Simulation summary

Crystal	Symmetry	Method	Computed onset above band gap [eV]	Onset of direct absorption at 10 per μm [eV]	Direct absorption at 589 nm [per μm]	Efficiency of an ideal solar cell 0.5 μm thick by direct absorption [%]
LiMnNp₂O₈	Cmmm, #65	r2SCAN shifted to the HSE06 gap	0.59	3.72	0.00	5.7